DFT results

Calculations on In6MoO12 in #148 with evGW0@r2SCAN yield a calculated Eg (direct) of 3.646 eV. Calculations on TaSi in #65 with PET-OMat-S (machine-learned potential) yield a ΔEf of -0.2 eV atom⁻¹.